DFT results

* SiHI₂–TiSi₂(131) adsorption system (Strukturbericht C54 substrate, Si/Ti termination, Miller indices in the a < b < c setting): rev-vdW-DF2 (remark: some starts fell apart, so it may be short-lived) shortest bond from adsorbate I to surface Ti 2.71 Å, shortest bond from adsorbate Si to surface Ti 2.52 Å, shortest bond from adsorbate Si to surface Si 2.88 Å, longest I-Si bond length within the adsorbate 2.89 Å, Si-H bond length within the adsorbate 1.50 Å